We ran DFT (PBE) on LiRh₂B₂ (Fddd) and found that its total magnetic moment per atom is 0.0 Bohr magnetons per atom.